Simulation summary

detailed balance with unit sticking on r2SCAN+rVV10//rev-vdW-DF2 predicts that (CH3)3CNH2 on W(110) (remark: the same calculation in rev-vdW-DF2 missed its lab check on binding energies) has a log10(k_des/s⁻¹) at 200 °C of 0.7, a log10(k_des/s⁻¹) at 300 °C of 3.5 and a log10(k_des/s⁻¹) at 400 °C of 5.5.
detailed balance with unit sticking on optB88-vdW//rev-vdW-DF2 predicts that Al/Co-terminated CoAl(110) with adsorbed AlH2Cl (remark: the same calculation in rev-vdW-DF2 missed its lab check on binding energies) has a log10(k_des/s⁻¹) at 200 °C of -18.9, a log10(k_des/s⁻¹) at 300 °C of -12.9 and a log10(k_des/s⁻¹) at 400 °C of -8.7.